We ran r2SCAN+U on NaVO(PO4) (space group P21/c) and found that its average Bader charge of Na is 0.90 e, its average Bader charge of V is 2.25 e, its average Bader charge of P is 3.88 e and its average Bader charge of O is -1.41 e.
When Li3LaY2Se6 (space group C2/m) is calculated with DFT (r2SCAN), the average Bader charge of Li is 0.91 e, the average Bader charge of La is 1.84 e, the average Bader charge of Y is 1.96 e and the average Bader charge of Se is -1.42 e.
When Cu2Nb3Se6 (space group Cmc21) is calculated with DFT (r2SCAN), the average Bader charge of Cu is 0.43 e, the average Bader charge of Nb is 1.40 e and the average Bader charge of Se is -0.84 e.
When AgCdInSe3 (space group Cm) is calculated with r2SCAN+rVV10, the average Bader charge of Ag is 0.32 e, the average Bader charge of Cd is 0.81 e, the average Bader charge of In is 1.14 e and the average Bader charge of Se is -0.76 e.